First-principles data

## gas-phase reaction Rh(iPr-amd)(cod) → Rh(iPr-amd) + cod, cod: 1,5-cyclooctadiene, iPr-amd: N,N'-diisopropylacetamidinato
PBE0-D3(BJ) results
remark: not checked against measurements; the functionals disagree widely; a ground state's spin is unsure
bond dissociation enthalpy (BDE) at 298 K: 362.4 kJ mol⁻¹
ΔS_rxn at 298 K and 1 bar: 226 J/(mol K)

## a-Al2O3 slab with 7.2 surface OH per nm², trimethylindium adsorbed, 1.11 nm² supercell
transition-state theory on ωB97M-V//r2SCAN+rVV10 results
remark: not checked against measurements; includes a surface proton's move; one patch of a glass that a learned potential made; the slab has a lower form
activation energy for molecular desorption from the Arrhenius equation at 250 °C: 1.23 eV
base-10 logarithm of the rate constant for desorption of the intact molecule in s⁻¹ at 150 °C: 3.4
base-10 logarithm of the rate constant for desorption of the intact molecule in s⁻¹ at 250 °C: 6.2
base-10 logarithm of the rate constant for desorption of the intact molecule in s⁻¹ at 350 °C: 8.1
base-10 logarithm of the rate constant for desorption of the intact molecule in s⁻¹ at 450 °C: 9.4

## gaseous CoCl
ωB97M-V//PBE0-D3(BJ) results
multiplicity of the most stable spin state: 3

## CH3C(CH3)CH3 adspecies on the Al termination of RuAl(100)
r2SCAN+rVV10//rev-vdW-DF2 results
remark: the same calculation in rev-vdW-DF2 missed its lab check
formation energy relative to CH4(g) and H2(g): 2.26 eV

## the reaction Co(EtCp)2* → Co(cyclo[C(CHCH3)CHCHCHCH])(EtCp)* + H* on Al/Co-terminated CoAl(110)
optB88-vdW//rev-vdW-DF2 results
remark: the same calculation in rev-vdW-DF2 missed its lab check
intrinsic activation energy of the surface step, from the adsorbed reactant: 0.67 eV
transition-state energy referenced to the vapour-phase reactant: -0.98 eV

## c-Si, C–O complex (C_i–O_i), defect charge of 0
r2SCAN meta-GGA results
remark: such values missed their lab check; one k-point can split like atoms by about 0.3 eV; the frozen core may make Si's shifts 10 to 20% too large
initial-state Si 2p BE shift vs. pristine bulk (one atom, 1.2 Å from defect center): 0.50 eV
initial-state Si 2p BE shift vs. pristine bulk (one atom, 1.3 Å from defect center): 0.54 eV
initial-state Si 2p core-level binding-energy shift relative to the perfect crystal (single atom 3.0 Å from the defect center, lower value of the 2 inequivalent sites at that distance): -0.32 eV
Si 2p BE(defective) − BE(pristine), initial state only, single atom, higher-valued of 2 kinds of site at 3.0 Å from the defect centre: 1.02 eV
initial-state Si 2p core-level binding-energy shift relative to the perfect crystal, averaged over 4 atoms 3.1 Å from the defect center: -0.21 eV
initial-state Si 2p core-level binding-energy shift relative to the perfect crystal, averaged over 2 atoms 4.1 Å from the defect center: -0.06 eV

## the gas-phase dissociative ionization e⁻ + CF3CH2OCF2CHF2 → CF3CH2OCF2 + CHF2⁺ + 2 e⁻, parent molecule: 1,1,2,2-tetrafluoroethyl 2,2,2-trifluoroethyl ether
r2SCAN-D4//ωB97X-D3(BJ) results
0 K thermochemical limit for the reaction: 12.49 eV

## inward migration of atomic hydrogen at the (0001) surface of ruthenium, the most weakly bound atom of an adsorbed layer of 10.5 H atoms/nm² (6 per cell), with the others left on the surface, from its most stable site on the surface to that up to 2.15 Å deep, no tunneling
rev-vdW-DF2 + harmonic transition-state theory results
remark: not checked against measurements; metastable, as a structure with another adatom moved lies lower; rough, as the saddle is mainly a motion of other atoms; the saddle leads to a state with another adatom moved
log10 k (k in s⁻¹) at 200 °C: 3.3
log10 k (k in s⁻¹) at 300 °C: 5.0
log10 k (k in s⁻¹) at 400 °C: 6.2

## elementary step CH2CHC(O)CHCHCCH* + * → CHCHC(O)CHCHCCH* + H* on Mo(110)
r2SCAN+rVV10//rev-vdW-DF2 results
remark: not checked against measurements
reaction energy for separately adsorbed reactants and products: -0.67 eV

## single adatom of Mo on the Rh(111) substrate capped with one pseudomorphic Co layer
transition-state theory on RPBE with PBEsol's prefactor results
remark: not checked against measurements; the adatom is metastable, as it's lower once it enters or rearranges the surface; it's partly embedded in the top layer; the added element's arrangement is assumed; the prefactor is assumed, and may be tenfold off
k_ex per path, adatom ↔ surface atom (T = 25 °C): 14000 s⁻¹
k_ex per path, adatom ↔ surface atom (T = 100 °C): 670000 s⁻¹
k_ex per path, adatom ↔ surface atom (T = 250 °C): 5.6e+07 s⁻¹
k_ex per path, adatom ↔ surface atom (T = 400 °C): 6.5e+08 s⁻¹

## amorphous HfO2 with 6.7 OH per nm², reaction O-H* + HfCpCl3 → O-HfCl3* + CpH (HfCpCl3 = trichloro(cyclopentadienyl)hafnium) at a full inhibitor layer of (dimethylamino)trimethylsilane (bound by SiMe3(NMe2) + H* → SiC3H9* + C2H7N; 2.5 per nm²), less one molecule per cell,, 1.19 nm² cell
r2SCAN+rVV10 results
remark: one patch of a glass that a learned potential made
q_Bader of the reacting O atom at the transition state: -1.27 e
q_Bader of the reacting H atom at the transition state: 0.40 e
q_Bader of the reacting Hf atom at the transition state: 2.53 e
q_Bader of the reacting C atom at the transition state: -0.18 e

## bare W(110) surface, HfI4 adsorbed on a full inhibitor layer of acetic acid (bound by AcOH → C2H3O2* + ½ H2; 7.4 per nm²), less one molecule per cell,, A = 1.48 nm², P = 10 Pa
transition-state theory on rev-vdW-DF2//r2SCAN+rVV10 results
remark: not checked against measurements; with estimated vibrations
base-10 logarithm of the equilibrium fractional coverage of the intact adsorbate at 250 °C, without reactions: -10.4

## an isolated pair of neutral Zr and In atoms, lowest electronic state found, head-on collision, by centre-of-mass energy
scalar-relativistic PBE0 results
remark: not checked against measurements
closest-approach distance at 1000 eV: 0.695 angstrom
closest-approach distance at 3000 eV: 0.4905 angstrom

## alpha-quartz SiO2, F at an interstitial site (F_i), energetically preferred configuration in each charge state
HSE06 hybrid DFT results
remark: the supercell may bias an open shell's anisotropy; not checked against measurements
Fermi level above E_V at which the stable charge state changes between 0 and -1, for a hydrostatic volume change of -1.5%: 2.068 eV
Fermi level above E_V at which the stable charge state changes between 0 and -1, for a hydrostatic volume change of +1.5%: 2.049 eV
(0/-1) charge transition level above the VBM at +2% biaxial strain in the (001) plane: 2.017 eV
CTL (0/-1) from the valence band edge at -1% strain, [100] uniaxial loading, most favourable orientation: 2.060 eV
CTL (0/-1) from the valence band edge at +1% strain, [100] uniaxial loading, most favourable orientation: 2.029 eV

## amorphous In-Zn-O with In:Zn = 1:1, In atom (with a share of the trapped electrons; neighbours O at 2.14, 2.17, 2.28, 2.28 and 2.43 Å; nearest metal Zn at 2.78 Å; 1.8 Å from the defect) at an O vacancy (charge 0; the missing O was bonded to 2 In and 1 Zn; nearest metals In at 1.7 Å, Zn at 1.7 Å, In at 1.8 Å, Zn at 3.4 Å and Zn at 3.5 Å)
r2SCAN meta-GGA results
remark: a learned potential made the glass
number of s electrons gained within the atom's sphere on introducing the defect: 0.05

## an O vacancy near the interface of amorphous Al2O3 on amorphous InGaZn4O7, 2.2 Å into the amorphous InGaZn4O7 from interface 1, at a site bonded to 4 Zn
r2SCAN meta-GGA results
remark: one site in one model; a metastable level in HSE06; the glass itself may hold the carrier; the same calculation in HSE06 missed its lab check
(+1/0) charge transition level above the VBM of amorphous InGaZn4O7: 0.71 eV

## gas-phase dissociation SnMeBr2⁺ → SnMeBr + Br⁺
ωB97M-V//ωB97X-D3(BJ) results
remark: not checked against measurements
energy of dissociation at 0 K: 6.06 eV

## amorphous Ga-Zn-O with Ga:Zn = 1:5, O atom (neighbours Ga at 1.81 Å (which has 5 O), Ga at 1.83 Å (4 O), Zn at 1.92 Å (4 O); 3.01 Å from the defect) at an O vacancy holding one H (charge -1; as H on metal; the missing O was bonded to 2 Ga and 1 Zn; nearest metals Ga at 1.7 Å, Zn at 1.8 Å, Ga at 2.5 Å, Zn at 3.1 Å and Zn at 3.3 Å)
LAK on r2SCAN geometries results
remark: such values missed their lab check; a learned potential made the glass; metals trap two of the electrons, and in HSE06 such forms are almost never as stable as charge +1
nuclear quadrupole coupling constant C_Q of ¹⁷O: 3.51 MHz
asymmetry η_Q of the quadrupole coupling tensor: 0.47

## wurtzite GaN, interstitial S diffusion, path: the lowest for long-range travel within one plane, charge 0
HSE06 hybrid DFT results
remark: a rival form or path lies close; not checked against measurements
migration volume (positive if pressure raises the barrier): -0.7 Å^3
∂E_m/∂ε_biax in the (001) plane, tensile strain positive: -18 meV/%
min. dE_m/dε over orientations (uniaxial stress ∥ [100], tensile ε > 0): -41 meV/%
upper limit over orientations of the slope of hopping barrier versus tensile strain, uniaxial loading along [100]: 64 meV/%

## gaseous bis(acetylacetonato)nickel (Ni(acac)2), C atom (bonded to 3 H and C; one of 4 alike), gas phase, single molecule
RPBE ΔSCF on r2SCAN+rVV10 geometries results
remark: its lab check passed, but lacked some of these elements
C 1s core ionization energy (vacuum-level reference, calibrated using one measured peak): 290.44 eV
C 1s core-level shift with respect to C bound to 4 H atoms in gaseous CH4: -0.40 eV

## Heusler Ni2NbSn, r2SCAN-optimized geometry
PBEsol + Boltzmann transport with a constant relaxation time results
remark: the same calculation in r2SCAN missed its lab check on Hall coefficients for a constant mean free path; the lattice has imaginary phonons at 295 K in one or more functionals
ordinary low-field Hall coefficient R_H at 295 K (negative for electrons): -3.04 ×10⁻¹⁰ m³/C

## an isolated pair of neutral La and Pt atoms, lowest electronic state found, classical scattering by the repulsive part of the potential, by centre-of-mass energy
scalar-relativistic r2SCAN results
remark: not checked against measurements
diffusion cross section at 100 eV: 5.46 Å²
diffusion cross section at 300 eV: 3.76 Å²
diffusion cross section at 1000 eV: 2.26 Å²
diffusion cross section at 3000 eV: 1.28 Å²

## gaseous La(OH)⁺, doublet, cation of: hydroxolanthanum
ωB97X-D3(BJ) results
Hirshfeld charge of the lanthanum atom: 1.23 e
total Hirshfeld charge on the hydroxido ligand: -0.23 e
Hirshfeld spin population on the La atom: 1.00
spin population (Hirshfeld) of the hydroxido ligand: 0.00

## substrate-free ZrO2 film with a thickness of 3 cation layers, cut parallel to the (001) plane of the polar Pca21 crystal, uncapped clean surfaces, c-axis polar, sides named for the polarization inherited from the bulk on cutting
r2SCAN+rVV10 results
remark: not checked against measurements; the film left that phase as it relaxed, and what it became depends on the search
⟨q_Bader⟩ of cations in cation layer 1 (numbered from the surface that P points to): 2.60 e
⟨q_Bader⟩ of cations in cation layer 2 (numbered from the surface that P points to): 2.65 e
⟨q_Bader⟩ of cations in cation layer 3 (numbered from the surface that P points to): 2.60 e

## 2H-AlN, native N interstitial (N_i), charge +1, spin 1, about Cs symmetry, nucleus: Al with 4 N at 1.87 to 1.90 Å, 4.46 Å from the atom with the most spin, mean of 2 alike
DD-PBE0 on HSE06 geometries results
remark: the isotropic part lacks core polarization
²⁷Al isotropic hyperfine coupling constant: 3.01 MHz
b(²⁷Al) = (A_∥ − A_iso)/2: 0.51 MHz

## N on O's site with added F near the interface of amorphous Al2O3 on amorphous InGaZnO4, 6.5 Å into the amorphous InGaZnO4 from interface 1
HSE06 hybrid DFT results
remark: one site in one model; this method missed its lab check
isotropic part of the 14N hyperfine tensor at the atom with the largest spin, charge state -1: 28.6 MHz

## gas-phase protolysis Co(acac)2 + N2H4 → Co(NH2NH)(acac) + Hacac, Hacac: acetylacetone (enol), acac: acetylacetonate
ωB97X-D3(BJ) results
remark: a ground state's spin is unsure
r(Co–N) for the bond formed in the first product: 1.83 angstrom
Mayer bond order (MBO) of the newly formed Co–N bond in the first product: 1.11
Hirshfeld charge of Co in the first product: 0.38 e

## non-crystalline Ga2O3, Ga atom (bonded to 5 O; 1.98 Å from the defect) at an O vacancy holding one H (charge +1; as H on metal; the missing O was bonded to 3 Ga; nearest metals Ga at 1.8 Å, Ga at 2.0 Å, Ga at 2.3 Å, Ga at 3.1 Å and Ga at 3.2 Å)
r2SCAN meta-GGA results
remark: such values missed their lab check; a learned potential made the glass
C_Q (e²qQ/h) of ⁷¹Ga: -27.1 MHz
asymmetry η_Q of the quadrupole coupling tensor: 0.67

## (111)-stacked superlattice of perovskite-structured SrTiO3 and CaTiO3, 2/2 cation-layer stacking, stress-free, P-1 symmetry, a_pc ≤ b_pc ≤ c_pc
DFT-LDA results
remark: the same calculation in PBEsol on the r2SCAN+rVV10 structure missed its lab check
ion-clamped dielectric constant in the a direction: 6.34
high-frequency dielectric constant along b: 6.31
ε^∞_cc: 6.32

## bixbyite In2O3 (space group Ia-3), N on O's site next to interstitial F, charge -1, spin 1/2, about C1 symmetry
r2SCAN on HSE06 geometries results
remark: a lower, rearranged state exists
total spin-up minus spin-down population of the F atoms: 0.00 electrons
total spin-up minus spin-down population of the In atoms: -0.01 electrons
total spin-up minus spin-down population of the N atoms: 0.83 electrons
total spin-up minus spin-down population of the O atoms: 0.18 electrons

## the reaction SiCl2N(CH3)2* → SiClN(CH3)2* + Cl* on Si-terminated PtSi(011) (axes b < a < c)
RPBE//rev-vdW-DF2 results
intrinsic activation energy of the surface step, from the adsorbed reactant: 0.69 eV

## freestanding (010)-oriented brookite (Pbca) TiO2 film 4 cation layers thick, indices in the a, b, c = 9.2, 5.4, 5.1 Å setting, adsorbate-free
one-shot HSE06 on r2SCAN+rVV10 orbitals and geometries results
remark: not checked against measurements; the k-mesh can miss a band edge
ionization energy averaged over both surfaces: 8.41 eV